α-cristobalite SiO2(101) with 4.9 single silanols per nm², band of the O-H stretch of hydrogen-bonded OH bonded to Si (one mode per cell) at the reacting site after the step O-SiMe3* + AlCl3 → O-AlCl2* + SiMe3Cl (earlier: SiMe3(NMe2) binds at O-H and loses NMe2 as HNMe2), 1.6 nm² cell
functional: DFT-PBEsol
remark: the product may have lower forms
average length of the stretching bonds: 0.988 Å

2×1-reconstructed (100) face of germanium with each row consisting of identically oriented SH–Ge–Ge–H dimers, band of the S-H stretch of weakly hydrogen-bonded SH bonded to Ge (2 modes per cell) at the reacting site before the step S-H* + MoO2Cl2 → S-MoO2Cl* + HCl, simulation cell of 1.3 nm²
functional: rev-vdW-DF2
average length of the stretching bonds: 1.362 Å

pristine Mo(110) slab, band of the antisymmetric C-H stretch of CH3 bonded to Al (2 modes per cell) at the reacting site after the step AlHMe2 → AlMe2* + H*, simulation cell of 1.1 nm²
functional: rev-vdW-DF2
remark: the product may have lower forms
average length of the stretching bonds: 1.103 Å

hydroxyl-terminated α-Al₂O₃(0001) (15.3 μ-OH/nm²), band of the antisymmetric C-H stretch of CH2 bonded to C and Ru (2 modes per cell) at the reacting site after the step Ru(dmbd)(CO)3 → Ru(dmbd)(CO)2* + CO (dmbd = 2,3-dimethylbutadiene), simulation cell of 1.4 nm²
functional: DFT-PBEsol
remark: the product may have lower forms
average length of the stretching bonds: 1.099 Å

diamond(111), with one H on each top C atom, band of the C-H stretch of CH bonded to three C (16 modes per cell), 0.9 nm² cell
functional: r2SCAN+rVV10
average length of the stretching bonds: 1.106 Å
Cartesian interatomic force constant along the bond: 26.4 eV/Å²

Ir(111), with a quarter layer of O in fcc hollows (2×2), band of the C-C stretch of CH bonded to two C, Ir and Pt (mixed with the C-C stretch of CH bonded to two C and Pt; bend of CH bonded to two C, Ir and Pt; one mode per cell) at the reacting site after the step Pt(MeCp)Me3 → C9H15Pt* + H* (Pt(MeCp)Me3 dissociates at a C-H bond of the ring's methyl), simulation cell of 1.0 nm²
functional: DFT-PBEsol
remark: the product may have lower forms
average length of the stretching bonds: 1.483 Å

amorphous InGaZnO₄ surface model (OH coverage = 6.9 nm⁻²), band of the Si-O stretch of O bonded to Ga and Si (mixed with the Ga-O stretch of O bonded to Ga and Si; one mode per cell) at the reacting site before the step O-H* + O-SiH2(NHtBu)* → (O)2SiH2* + tBuNH2 (earlier: SiH2(NHtBu)2 binds at O-H and loses NHtBu as tBuNH2), simulation cell of 1.2 nm²
functional: DFT-PBEsol
remark: one small patch, and a learned potential made the glass
average length of the stretching bonds: 1.632 Å

pristine Ru(0001) slab, band of the C-O stretch of CO bonded to Ni and Ru (2 modes per cell) at the reacting site after the step Ni(CO)4 → Ni(CO)3* + CO*, simulation cell of 1.0 nm²
functional: DFT-PBEsol
remark: the product may have lower forms
average length of the stretching bonds: 1.175 Å

pristine W(110) slab, band of the Hf-Cl stretch of Cl bonded to Hf (one mode per cell) at the reacting site after the step HfCl4 → HfCl3* + Cl*, simulation cell of 1.1 nm²
functional: rev-vdW-DF2
remark: the product may have lower forms
average length of the stretching bonds: 2.342 Å

amorphous Si₃N₄ with 4.3 NH₂/nm² and 4.3 NH/nm², band of the C-H stretch of CH3 bonded to N (the 2nd highest in wavenumber of 3 such; one mode per cell) at the reacting site after the step N-H* + Hf(NMe2)4 → N-Hf(NMe2)3* + HNMe2, simulation cell of 1.2 nm²
functional: r2SCAN+rVV10
remark: one small patch, and a learned potential made the glass; the product may have lower forms
average length of the stretching bonds: 1.098 Å
Cartesian interatomic force constant along the bond: 28.1 eV/Å²

hydroxylated m-HfO₂(-111) with 2.3 terminal and 2.3 bridging OH groups per nm², band of the Hf-N stretch of NH bonded to C and Hf (mixed with the skeletal bend at CH bonded to two C; bend of NH bonded to C and Hf; the higher in wavenumber of 2 such; one mode per cell) at the reacting site after the step OH* + aniline → NHPh* + H2O, simulation cell of 1.3 nm²
functional: rev-vdW-DF2
remark: the product may have lower forms
average length of the stretching bonds: 2.143 Å

adsorbate-free Si(100) with tilted dimers in a p(2×2) arrangement, band of the Hf-Cl stretch of Cl bonded to Hf (the higher in wavenumber of 2 such; one mode per cell) at the reacting site before the step HfCl3* → HfCl2* + Cl* (earlier: HfCl4 dissociates at its bond to Cl), simulation cell of 1.2 nm²
functional: r2SCAN+rVV10
average length of the stretching bonds: 2.298 Å
Cartesian interatomic force constant along the bond: 16.1 eV/Å²

AlN(10-10), with one NH2 on each top Al and one H on each top N, band of the Al-N stretch of NH2 bonded to Al (mixed with the motion of the slab's own bonds; rock of NH2 bonded to Al; 4 modes per cell) at the reacting site before the step N-H* + Hf(NMe2)4 → N-Hf(NMe2)3* + HNMe2, 0.9 nm² cell
functional: DFT-PBEsol
average length of the stretching bonds: 1.843 Å

pristine TiN(100), band of the antisymmetric Si-C stretch of CH3 bonded to Si (mixed with the rock of CH3 bonded to Si; the lower in wavenumber of 2 such; 2 modes per cell) at the reacting site after the step SiMe3Cl → SiMe3* + Cl*, simulation cell of 1.2 nm²
functional: DFT-PBEsol
remark: the product may have lower forms
average length of the stretching bonds: 1.886 Å

pristine Rh(111) slab, band of the Mo-Cl stretch of Cl bonded to Mo (one mode per cell) at the reacting site before the step MoO2Cl* → MoO2* + Cl* (earlier: MoO2Cl2 dissociates at its bond to Cl), simulation cell of 1.0 nm²
functional: r2SCAN+rVV10
average length of the stretching bonds: 2.263 Å
Cartesian interatomic force constant along the bond: 14.2 eV/Å²

pristine Cu(111) slab, band of the antisymmetric Cu-O stretch of O bonded to three Cu (2 modes per cell) at the reacting site after the step MoO2Cl2 → MoOCl2* + O*, simulation cell of 0.9 nm²
functional: r2SCAN+rVV10
remark: the product may have lower forms
average length of the stretching bonds: 1.872 Å
Cartesian interatomic force constant along the bond: 9.3 eV/Å²